We ran WC on GeSi₃ (P-4m2, No. 115) ((001) biaxial strain, ε = -0.75%) and found that its atomic volume is 20.6 Å^3/atom.
We ran DFT-HSE06 on CdHg₄Se₂STe₂ (Cm, No. 8) and found that its ΔE_mix vs. Cm CdHg₄Se₃Te₂ and Cm CdHg₄S₃Te₂ is 2.782 meV atom⁻¹.
When Ag₄Zn₂InGa (Cmmm, No. 65) ([001] axis strained by +1.5%, remaining dimensions unchanged) is calculated with DFT-r2SCAN (remark: without LO-TO splitting), the maximum zone-center phonon frequency (no LO-TO splitting) is 165 cm-1.
When IrPd₃In₄ (P4/mmm, No. 123) is calculated with DFT-r2SCAN, the density is 11.68 g/cm3, the mean nearest-neighbour distance is 2.822 Å, the unit-cell edge length a is 3.134 Å, the lattice parameter c is 14.04 Å and the mean first-shell distance at the In site is 2.944 Å.
When Ca2SeTe (R-3m) is calculated with DFT-HSE06, the theoretical minimum direct energy gap is 3.315 eV.
When AgBaIrH6 (F-43m) is calculated with DFT-PBEsol (remark: without LO-TO splitting), the maximum zone-center phonon frequency (no LO-TO splitting) is 2002 cm-1.
We ran vdW-DF on LaY₂In (P4/mmm, No. 123) and found that its atomic volume is 32.0 Å^3/atom.
When PtZnIn₂ (P6₃/mmc, No. 194) is calculated with DFT-HSE06, the formation energy is -0.34 eV atom⁻¹.
When InGa₂Al₃N₆ (P3m1, No. 156) is calculated with DFT-r2SCAN (remark: without LO-TO splitting), the maximum zone-center phonon frequency (no LO-TO splitting) is 839 cm-1.
When Sr₂Zn₂In₂Cd₃Ga (C2, No. 5) is calculated with PET-OMat-S (machine-learned potential) (remark: doubtful: it relaxed to a cell whose proportions differ from the given one's by over 8%), the atomic volume is 25.4 Å^3/atom.
When Mg₃GaN₃ (P4/mmm, No. 123) is calculated with DFT-PBEsol, the lowest zone-center optical phonon frequency (negative if imaginary) is 130.9 cm-1.
When CaIn3 (Pm-3m) is calculated with DFT-PBEsol, the lowest zone-center optical phonon frequency (negative if imaginary) is 77.04 cm-1, the dimensionless electron–phonon coupling λel-ph is 0.477 and the electron MFP at 300 K is 9.879 nm.